Cl(i) in rubidium cadmium chloride [Pnma, no. 62] (optimal growth conditions for forming the defect) was studied in r2SCAN+rVV10 with HSE06 band edges, where its defect formation energy E^f for a mid-gap Fermi level equals 2.13 eV.
Within r2SCAN meta-GGA, Sc(Mg) in magnesia [Fm-3m, no. 225] is found to have a (0/+1) CTL above the VBM of 5.56 eV.